sapphire (Al₂O₃), C–vacancy complex (C(O)–V(O)), total magnetic moment 1 μB for q = -1 and 0 μB for q = -2, metastable configuration at q = -2
functional: DFT-r2SCAN
remark: such values missed their lab check
E_rel (q = -1, from the q = -2 geometry): 1.19 eV
Huang–Rhys factor on the q = -1 potential energy surface, starting from the q = -2 structure: 21
effective mode energy in charge state -1, one-dimensional -1/-2 configuration coordinate: 45 meV
E_rel (q = -2, from the q = -1 geometry): 1.38 eV
Huang–Rhys factor on the q = -2 potential energy surface, starting from the q = -1 structure: 25
effective mode energy in charge state -2, one-dimensional -1/-2 configuration coordinate: 46 meV

diamond cubic Si, Au–Na complex (Au(Si)–Naᵢ), total magnetic moment 1 μB for q = +1 and 0 μB for q = 0
functional: DFT-HSE06
remark: the spin is unsure; such values missed their lab check
E_rel (q = +1, from the q = 0 geometry): 0.12 eV
Huang–Rhys factor on the q = +1 potential energy surface, starting from the q = 0 structure: 6.3
effective mode energy in charge state +1, one-dimensional +1/0 configuration coordinate: 20 meV
E_rel (q = 0, from the q = +1 geometry): 0.12 eV
Huang–Rhys factor on the q = 0 potential energy surface, starting from the q = +1 structure: 6.3
effective mode energy in charge state 0, one-dimensional +1/0 configuration coordinate: 20 meV

4H-SiC (P63mc), vanadium (V, which isn't a vacancy) on Si's site next to a vacancy of C, on the hexagonal site of C and the quasi-cubic site of Si, net spin 0 μB at charge -1 and 1 μB at charge -2, in a metastable form at charge -1
functional: DFT-HSE06
remark: may be a broken-symmetry spin state; a lower electronic state was found; such values missed their lab check
E_rel (q = -1, from the q = -2 geometry): 0.42 eV
Huang–Rhys factor on the q = -1 potential energy surface, starting from the q = -2 structure: 8.1
effective mode energy in charge state -1, one-dimensional -1/-2 configuration coordinate: 44 meV
E_rel (q = -2, from the q = -1 geometry): 0.43 eV
Huang–Rhys factor on the q = -2 potential energy surface, starting from the q = -1 structure: 7.9
effective mode energy in charge state -2, one-dimensional -1/-2 configuration coordinate: 47 meV

alpha-quartz SiO₂ (#154), Zr–O complex (Zr(Si)–Oᵢ), total magnetic moment 2 μB for q = +2 and 1 μB for q = +1
functional: DFT-r2SCAN
remark: it has rearranged away from the named sites; such values missed their lab check
E_rel (q = +1, from the q = +2 geometry): 1.76 eV